Computed values

Calculations on an O atom (bonded to 1 In, 1 Ga and 1 Zn; 3.60 Å from the defect) at an O vacancy (charge +2; the missing O was bonded to 1 In and 2 Zn; nearest metals Zn at 2.2 Å, In at 2.4 Å, Zn at 3.0 Å, Ga at 3.1 Å and Ga at 3.2 Å) in low-density non-crystalline InGaZnO4 (mass density 5.24 g/cm³) with HSE06 on r²SCAN geometries (remark: such values missed their lab check; a learned potential made the glass) yield a quadrupole coupling C_Q of ¹⁷O of 4.48 MHz.